Simulation summary

A nanosheet of 2H-LaBr2 (P63/mmc) (2 monolayers) was studied in r²SCAN+D3(BJ), where its work function φ equals 4.11 eV. Within LAK, a Sb-on-S substitution (next to 3 W) in rhombohedral ordered W0.5Mo0.5SSe (R3m) (1/8 substitution) is found to have a calculated energy gap between occupied and unoccupied states of 0.000 eV. Within PBEsol, an In-on-Ge substitution (4-fold site) in spinel Ge3N4 (16.7% In doping) is found to have a total spin magnetic moment of the cell of 0.999 μ_B and a maximum local spin moment of 0.140 μ_B. The (010) surface of orthorhombic AlNbO4 (Pbcn) (5.6 Å thin film) was studied in r²SCAN+D3(BJ), where its electron affinity equals 3.41 eV. Within PBEsol, the (11-20) surface of trigonal In2AlSb3 (P3m1) (6.8 Å thin film) is found to have an ionization potential (IP) of 4.73 eV. The (001) surface of TiW (P21/m) (10.3 Å film) was studied in PBE (remark: doubtful: it includes the strain energy of another functional's geometry), where its surface energy equals 2.51 J m-2. Within PBE, trigonal Au5CuSn6 (P-3m1) is found to have an average DOS within approximately ±0.4 eV of the Fermi level of 0.335 states/eV per atom. Within PBEsol, the (010) surface of orthorhombic SiO2 (Pna21) (7.1 Å thin film) is found to have a mean nearest-neighbour distance of 1.586 Å, a slab thickness d between the centres of the outermost atoms of 5.923 Å and a smallest interatomic separation of 1.525 Å.